DFT results

a-WO3, reaction W-O + HF → W-F + H-O of one molecule with one W-O bond, one typical bond, r = 1.94 Å, θ(W–O–W) = 121°, nearest neighbors of attacked W: 6 O, of leaving O: 2 W by r2SCAN+rVV10 (remark: a learned potential made the glass; its cells are open ones, with large voids; the attacked bond doesn't fully break) → ZPE correction to the TS energy (relative to the gas-phase molecule and the empty glass) -0.01 eV, zero-point energy correction to the reaction energy (relative to the free gas and the empty glass) 0.12 eV
porous organosilicate glass (SiCOH) with a CH3:Si ratio of 2:3 (Si27C18O45H54 model), reaction Si-O + H2S → Si-SH + H-O of one molecule with one Si-O bond, scission of a representative 1.63 Å bond, with 3 O and 1 C around the attacked silicon and 2 Si subtending 143° at the leaving oxygen by r2SCAN+rVV10 (remark: the glass is a bond-switching model; rough, as the saddle's unstable mode wasn't resolved) → ZPE correction to the TS energy (relative to the gas-phase molecule and the empty glass) 0.11 eV
OH-functionalized amorphous Ta2O5 at 4.7 OH/nm², etch step *Ta + *OH + HF(g) → *Ta-F + H2O(g) (HF turning OH into H2O), site Ta initially bonded to O at 1.90, 1.90, 1.90, 2.04, 2.09 and 2.10 Å, 1.27 nm² cell by r2SCAN+rVV10 (remark: one patch of a glass that a learned potential made; the saddle covers only a later part of the step; the surface is metastable, as it has a lower form) → ZPE(TS) − ZPE(separated reactants) 0.07 eV